First-principles data

When a Ga atom (with a share of the trapped electrons; neighbours O at 1.82, 1.88 and 1.90 Å; nearest metal Zn at 2.59 Å; 1.62 Å from the defect) at an O vacancy (charge 0; the missing O was bonded to 2 Ga and 1 Zn; nearest metals Zn at 1.3 Å, Ga at 1.6 Å, Ga at 1.7 Å, Ga at 3.5 Å and In at 3.8 Å) in low-density amorphous InGaZnO$_4$ (4.75 g/cm³) is calculated with r²SCAN (remark: not checked against measurements; a learned potential made the glass; with the core hole its sign may differ), the Ga 1s XPS binding energy shift (initial-state approximation) referenced to the mean of all Ga sites in the defect-free film is 0.18 eV and the initial-state contribution to the Ga 1s binding energy shift, referenced to the same atom with no defect present is 0.53 eV.